crystal  symmetry  system  functional  longest distance from As to its first shell of neighbours [Å]  change in volume [%]
TaCu3As2I2  Cmm2  P = 1.5 GPa  DFT (PBEsol)  2.468  -4.302